Calculated properties

PET-MAD-S 1.6 (machine-learned potential) gives YScSe (No. 129) (remark: without LO-TO splitting) a highest Γ-point phonon frequency of 316 cm⁻¹.
PBEsol gives Ir₆CoSi₇ (No. 123) (remark: without LO-TO splitting) a highest Γ-point phonon frequency of 448 cm⁻¹.
PET-OMat-S (machine-learned potential) predicts that PtAg3Au3In5 (P3m1) (remark: without LO-TO splitting) has a highest Γ-point phonon frequency of 193 cm⁻¹.
SevenNet-0 (machine-learned potential) predicts that Sr₂Pd₃AgBi₄ (No. 115) (remark: without LO-TO splitting) has a highest Γ-point phonon frequency of 148 cm⁻¹.
PBEsol gives BaSrTi₂O₆ (No. 99) (remark: without LO-TO splitting) a highest Γ-point phonon frequency of 749 cm⁻¹.
PET-OMat-S (machine-learned potential) predicts that La₂CoCuGe₂ (No. 187) (remark: without LO-TO splitting) has a highest Γ-point phonon frequency of 222 cm⁻¹.
HSE06 predicts that SrGaSiH (P3m1) (-2.4% biaxial strain in the (10-10) plane) (remark: without LO-TO splitting) has a highest Γ-point phonon frequency of 1183 cm⁻¹.
MACE-MPA-0 (machine-learned potential) predicts that Sn6SSeTe4 (P-3m1) (remark: without LO-TO splitting) has a highest Γ-point phonon frequency of 179 cm⁻¹.
MACE-MPA-0 (machine-learned potential) predicts that Hf₃PdSi₃ (No. 12) (remark: without LO-TO splitting) has a highest Γ-point phonon frequency of 435 cm⁻¹.
SevenNet-0 (machine-learned potential) gives LaDyCu₂Si₂ (No. 164) (remark: without LO-TO splitting) a highest Γ-point phonon frequency of 273 cm⁻¹.
MACE-MPA-0 (machine-learned potential) predicts that Ta₂W₆NbCr (No. 38) (remark: without LO-TO splitting) has a highest Γ-point phonon frequency of 254 cm⁻¹.
PBEsol gives AuGaClBr₃ (No. 1) (remark: without LO-TO splitting) a highest Γ-point phonon frequency of 383 cm⁻¹.
MACE-MPA-0 (machine-learned potential) predicts that PdAgSn (No. 129) (remark: without LO-TO splitting) has a highest Γ-point phonon frequency of 153 cm⁻¹.
PBEsol predicts that LaCoSiP (No. 129) (remark: without LO-TO splitting) has a highest Γ-point phonon frequency of 462 cm⁻¹.
EAM (force field) gives TaCoNi2 (P4/mmm) (remark: without LO-TO splitting) a highest Γ-point phonon frequency of 291 cm⁻¹.
HSE12s predicts that Sr₂Zn₂GeSn (No. 187) (remark: without LO-TO splitting) has a highest Γ-point phonon frequency of 213 cm⁻¹.
PBEsol gives BaSb₅O₈ (No. 83) (remark: without LO-TO splitting) a highest Γ-point phonon frequency of 650 cm⁻¹.
r²SCAN gives Hf8Mo (I4/mmm) (remark: without LO-TO splitting) a highest Γ-point phonon frequency of 183 cm⁻¹.
PBEsol predicts that Cd3Mg2S3Te2 (I-4m2) (remark: without LO-TO splitting) has a highest Γ-point phonon frequency of 322 cm⁻¹.
MACE-MPA-0 (machine-learned potential) predicts that GaPbIO₆ (No. 149) (remark: without LO-TO splitting) has a highest Γ-point phonon frequency of 646 cm⁻¹.
PBEsol predicts that RbTe (No. 55) (+0.8% uniaxial strain along [100]) (remark: without LO-TO splitting) has a highest Γ-point phonon frequency of 158 cm⁻¹.
rVV10 predicts that C₄H₁₀N₂S₄ (No. 14) (at 6 GPa) (remark: without LO-TO splitting) has a highest Γ-point phonon frequency of 3279 cm⁻¹.
SevenNet-l3i5 (machine-learned potential) predicts that RuCo₄Ni₃ (No. 12) (remark: without LO-TO splitting) has a highest Γ-point phonon frequency of 321 cm⁻¹.
PET-OMat-S (machine-learned potential) gives half-Heusler MgCuSb (-1.5% biaxial strain in the (001) plane) (remark: without LO-TO splitting) a highest Γ-point phonon frequency of 218 cm⁻¹.